We ran r2SCAN+rVV10 on a single Zn adatom at a close-packed step of Nb(110) (remark: this method missed its lab check on barriers; the program warned about an electronic state; the slab's magnetism may be an artefact) and found that its upper-terrace diffusion barrier (hopping) is 0.143 eV, its ledge diffusion barrier, hopping at the foot of the step is 0.270 eV, its Ea for step descent by hopping (initial state at the upper step edge) is 0.466 eV, its Ehrlich-Schwoebel (ES) barrier, hopping mechanism, as descent saddle minus terrace saddle is 0.397 eV, its interlayer diffusion barrier by the exchange (push-out) mechanism, from the upper step edge is 0.662 eV and its Ehrlich-Schwoebel (ES) barrier, exchange mechanism, as descent saddle minus terrace saddle is 0.593 eV.

We ran PBEsol ΔSCF on r2SCAN+rVV10 geometries on a surface Hf atom (bonded to 6 O, and to Cl of the adsorbate; 1.5 Å below the adsorbate-free surface's top heavy atom) beside intact adsorbed SiCl2 on hydroxylated monoclinic HfO₂ (1̄11) facet with 2.3 terminal OH and 2.3 μ-OH groups per nm² (surface concentration Γ = 0.76 nm⁻²) (remark: its lab check passed, but had no case like this; its calibration, in a metal, may not carry over; at best metastable, as a reacted form is lower; less sure, as electrons probably drifted into a level that the hole pulls down; less sure for a transition metal in a compound) and found that its EB(Hf 4f7/2) (adsorbate-free surface E_vac = 0, calibrated to one experimental line) is 21.18 eV.

We ran hybrid DFT (HSE06) on a nearest-neighbor C_{O}–Al_{Zr} pair in ordered Hf₀.₅Zr₀.₅O₂ (space group Pc) (polar orthorhombic phase, Hf and Zr in alternate (001) planes, charge 0, spin 1/2, on the O site with 1 Hf and 2 Zr at a mean 2.11 Å, about C1 symmetry, nucleus: O with 2 Hf at 2.03 to 2.14 Å and 1 Zr at 2.09 Å, 2.73 Å from the atom with the most spin) and found that its principal component of A(¹⁷O) with the smallest absolute value is -6.26 MHz, its principal component of A(¹⁷O) with the second-largest magnitude is -6.47 MHz, its ¹⁷O principal hyperfine coupling constant (largest in magnitude) is -18.6 MHz and its A_iso^core(¹⁷O) is 3.15 MHz.

When the gas-phase ligand-exchange reaction MoBr₄ + SiH₂Cl₂ → MoHBr₃ + SiHBrCl₂ is calculated with PBE0-D3(BJ)//ωB97X-D3(BJ) (remark: not checked against measurements), the enthalpy change from reactants to products at 298 K is 32.3 kJ mol⁻¹.